Simulation summary

Calculations on a surface As atom (bonded to H and 3 Ga; 0.4 Å below the adsorbate-free surface's top heavy atom) beside the adsorbed product of the step H2S → SH* + H* (H2S dissociates at a bond to H) on bare GaAs(110) (coverage 0.74 per nm²) with HSE06 ΔSCF on r2SCAN+rVV10 geometries (remark: its lab check passed, but had no case like this; its calibration, in a metal, may not carry over; the product may have lower forms) yield a binding energy E_b of the arsenic 3d5/2 level with respect to the vacuum level of the surface without adsorbates (calibrated to one measured line) of 46.35 eV.